Calculated properties

compound & case & method & remark & adsorbate-induced vacuum level shift relative to the adsorbate-free surface [eV] \\
\hline
beta-Si$_{3}$N$_{4}$ (0001) (clean surface) & reacted SiHMe3 (split into C2H7Si (on N and Si) and CH3 (on Si)), adsorption density 0.67 nm⁻² & r2SCAN on r2SCAN+rVV10 geometries & the surface is metastable, as it has a lower form; other products may be lower & -0.79 \\